GeLa3N (No. 221) | PET-OMat-S (machine-learned potential) | longitudinal speed of sound in a polycrystal 4.366 km/s | transverse speed of sound in a polycrystal 2.486 km/s | elastic Debye temperature 279.8 K
Ni2Si2Zr (No. 139), +4.5% [100]/[001] shear strain | LDA | density of states within about 0.2 eV of the Fermi level 0.580 states/eV per atom
ordered TlO3Br0.5Cl0.5 (No. 160) | HSE | bulk modulus 13 GPa
Pd3Se2 (No. 155) | LDA | density of states within about 0.2 eV of the Fermi level 0.378 states/eV per atom
Eu3Hf2S7 (Cccm) | PBE+U | largest spin moment on one atom 6.740 μB
Co2IrSi5Ti (No. 156), (0001) in-plane biaxial strain of +0.5% | r²SCAN | lattice constant a 3.886 Å | lattice constant c 9.657 Å | density 6.552 g/cm³ | mean distance to the nearest neighbour 2.333 Å | shortest distance from Ti to its first shell of neighbours 2.392 Å | longest distance from Ti to its first shell of neighbours 2.749 Å
MgSiB4 (P6/mmm) | r²SCAN | formation energy 0.2 eV/atom
C3H5AuFN (No. 11) | r²SCAN+D3(BJ) | lowest optical phonon at the zone centre (negative if imaginary) 33.39 cm⁻¹